Calculated properties

Sn2Te6Ti (#164)
functional: MACE-MPA-0 (machine-learned potential)
remark: doubtful: it includes the strain energy of another functional's geometry
formation energy per atom: -0.3 eV/atom